DFT results

When *MoO2F2 → *MoOF2 + *O on Mo(110) predosed with fluorine to 10.7 atoms nm⁻² (1.12 nm² cell) is calculated with optB88-vdW//rev-vdW-DF2 (remark: the same calculation in rev-vdW-DF2 missed its lab check on clean surfaces' barriers; the layer has a lower arrangement that the search missed; the layer rearranges into a higher form than its reference, and a lower one may exist; only an estimate, as no saddle converged), the transition-state energy relative to the gas-phase reactant is -2.84 eV.
We ran RPBE//rev-vdW-DF2 on the Ir(acac)3* → Ir(acac)2* + acac* step on iridium (211) bearing 5.5 adsorbed CH3 per nm² (1.82 nm² cell, acac: acetylacetonate) and found that its transition-state energy relative to the gas-phase reactant is 6.04 eV.
When the reaction Rh(acac)(cod)* → Rh(CH3C(O)CHC(CH2)O)(cod)* + H* on Rh(211) precovered with 7.9 NH per nm² (1.78 nm² cell, acac: acetylacetonate, cod: 1,5-cyclooctadiene) is calculated with rev-vdW-DF2 (remark: this method missed its lab check on clean surfaces' barriers; any barrier to entering the layer is left out), the transition-state energy relative to the gas-phase reactant is -0.18 eV.